Calculations on a surface Al atom (bonded to 3 N, and to Cl of the adsorbate; 1.8 Å below the adsorbate-free surface's top heavy atom) beside intact adsorbed SiMe3Cl on AlN (0001) face with adsorbed fluorine (F/top-layer Al atomic ratio = 0.75) (adsorbate coverage of 1.00 per nm²) with r²SCAN ΔSCF on r²SCAN+rVV10 geometries (remark: its lab check passed, but had no case like this; the slab has an unscreened polarization field; at best metastable, as a reacted form is lower; a bond of the surface opens) yield an Al 2p3/2 final-state shift vs. the substrate line of 0.08 eV.
Calculations on a surface Co atom (bonded to 7 Si, and to In of the adsorbate; 0.6 Å below the adsorbate-free surface's top heavy atom; one of 3 alike) beside reacted InMe3 (split into CH3In (on Co and Si), CH3 (on Co and Si) and CH3 (on Si)) on bare CoSi$_{2}$(111) slab whose topmost trilayer is Si–Co–Si (adsorbate coverage of 0.91 per nm²) with RPBE ΔSCF on r²SCAN+rVV10 geometries (remark: its lab check passed, but had no case like this; its calibration, in a metal, may not carry over; other products may be lower) yield a Co 2p3/2 binding energy (referenced to the Fermi level, calibrated to one measured line) of 778.38 eV.
Calculations on the reaction HCHO* → HCO* + H* on Ir(111) precovered with 1.9 (Cp) per nm² (1.61 nm² cell) with RPBE//rev-vdW-DF2 (remark: the layer has a lower arrangement that the search missed; any barrier to entering the layer is left out; the saddle is mainly another motion than the bond's breaking) yield an apparent activation energy relative to the gas-phase reactant of -0.06 eV.
With r²SCAN, we obtain for an In atom (bonded to 6 O; 3.17 Å from the defect) at interstitial H (charge -1; as a hydroxyl; nearest metals In at 2.6 Å, In at 2.7 Å, In at 2.9 Å, In at 3.2 Å and In at 3.2 Å) in In$_{2}$O$_{3}$ (amorphous) (remark: such values missed their lab check, which had only other elements; a learned potential made the glass; metals trap two of the electrons, and in HSE06 such forms are almost never as stable as charge +1; includes a lasting rearrangement of the glass) a ¹¹⁵In NQCC (C_Q) of -135 MHz and a quadrupolar asymmetry parameter η$_{Q}$ of 0.53.
With detailed balance with unit sticking on optB88-vdW//rev-vdW-DF2, we obtain for Al(CH3CH(CH2)CH3)2(hfac) adsorbed on Al/Cu-terminated θ-CuAl2(101) (hfac: hexafluoroacetylacetonate) (remark: the same calculation in rev-vdW-DF2 missed its lab check on binding energies; the surface itself rearranges) a log10 k$_{des}$ (s⁻¹) at 200 °C of -2.5, a log10 k$_{des}$ (s⁻¹) at 300 °C of 1.4 and a log10 k$_{des}$ (s⁻¹) at 400 °C of 4.2.
With r²SCAN+rVV10, we obtain for Zn_6 cluster on the clean NiAl(110) surface (not reacted with the substrate) (remark: this method missed its lab check; a larger cell may hold a lower, longer shape) a total energy difference, heaped or upright configuration minus flat-lying configuration of -0.13 eV.
Calculations on $\mathrm{N_{O}}$–$\mathrm{Si_{Hf}}$ in ordered Hf$_{0.5}$Zr$_{0.5}$O$_{2}$ (space group Pc) (polar orthorhombic phase, Hf and Zr in alternate (001) planes, charge +2, spin 1/2, on the O site with 2 Hf and 2 Zr at a mean 2.19 Å, about C1 symmetry, nucleus: O with 1 Hf at 2.05 Å and 2 Zr at 2.05 to 2.13 Å, 2.87 Å from the atom with the most spin) with r²SCAN on HSE06 geometries (remark: in a test radical the isotropic part was over 25% off the all-electron value) yield a ¹⁷O hyperfine coupling (A$_{xx}$ + A$_{yy}$ + A$_{zz}$)/3 of -3.56 MHz and a uniaxial hyperfine constant b of the oxygen-17 nucleus (A∥ = a + 2b) of -1.34 MHz.
Calculations on Al diffusion along the Σ17 (530)[001] symmetric tilt grain boundary in bcc Mo with r²SCAN (remark: this method missed its lab check) yield an energy barrier for migration along [001] of the pair formed by Al on a Mo site and a Mo vacancy of 1.63 eV, an energy barrier for migration along [3$\bar{5}$0] of the pair formed by Al on a Mo site and a Mo vacancy of 1.66 eV and an aluminum interstitial or interstitialcy migration barrier in the [001] direction of 1.43 eV.
With ωB97X-D3(BJ), we obtain for gaseous Mo(N(CH3)2)F4 a total dipole moment of 4.20 D.
With BEEF-vdW on rev-vdW-DF2 geometries, we obtain for an ordered monolayer of the carboxylic acid C7H5F9O2 (R-COOH → RCOO* + ½ H2, R = 1H,1H,2H,2H-perfluorohexyl) on bare Co(0001) surface (remark: not checked against measurements; a small difference, which magnifies errors) a reaction energy per additional molecule as coverage goes from 2.72 to 3.17 nm⁻² (negative if favourable) of -1.9 eV and a reaction energy per additional molecule as coverage goes from 3.17 to 3.81 nm⁻² (negative if favourable) of -1.0 eV.
Calculations on $\mathrm{Zn_{Al}}$–$\mathrm{Zn_{Al}}$ in alpha-aluminum(III) oxide (charge 0, spin 1, about Ci symmetry, nucleus: Al with 6 O at 1.84 to 2.00 Å, 1.85 Å from the atom with the most spin, mean of 2 alike) with r²SCAN on HSE06 geometries (remark: HSE06, which gave the structure, may spread the hole too far; the isotropic part lacks core polarization) yield an isotropic hyperfine parameter a for ²⁷Al of -7.86 MHz and a ²⁷Al anisotropic hyperfine constant b (A∥ = a + 2b) of 0.39 MHz.
With transition-state theory with Eckart tunneling on r²SCAN-D4//ωB97X-D3(BJ), we obtain for the gas-phase abstraction Pt(CH3)3Cp + NH2 → Pt(CH2)(CH3)2Cp + NH3 (remark: not checked against measurements) a common logarithm of the high-pressure limiting rate coefficient in cm³ molecule⁻¹ s⁻¹ at 100 °C of -13.8, a common logarithm of the high-pressure limiting rate coefficient in cm³ molecule⁻¹ s⁻¹ at 200 °C of -13.7, a common logarithm of the high-pressure limiting rate coefficient in cm³ molecule⁻¹ s⁻¹ at 300 °C of -13.6 and a common logarithm of the high-pressure limiting rate coefficient in cm³ molecule⁻¹ s⁻¹ at 400 °C of -13.5.